{"formula": "clean AlAs(001)-c(4×4)β", "case": "reaction AsH3(g) → AsH2* + H* (dissociative adsorption) at the two atoms of one dimer (bare As and bare As), the dimer is the middle one of its block, 1.28 nm² cell", "xc": "r2SCAN+rVV10", "remark": "other bonds change too", "length of the new As-As bond in the product [Å]": 2.54, "H–As interatomic distance for the new bond in the product structure [angstrom]": 1.51}